Within DFT (r2SCAN), KBOC in R3m is found to have a Fröhlich polaron constant α of conduction electrons of 3.02, an electron polaron binding energy E_p of 176 meV, a m*_pol (electron) of 1.0 mₑ, a Frohlich coupling strength for holes of 17.4 and an average LO phonon energy of 56 meV.
Within HSE06 + SOC, mobile electrons in lanthanum oxycarbonate in C2/c is found to have a thermopower S with 1e+18 carriers/cm³ at 600 K of -667 uV/K, a thermopower S with 1e+19 carriers/cm³ at 600 K of -469 uV/K, a thermopower S with 1e+20 carriers/cm³ at 600 K of -274 uV/K and a thermopower S with 1e+21 carriers/cm³ at 600 K of -99 uV/K.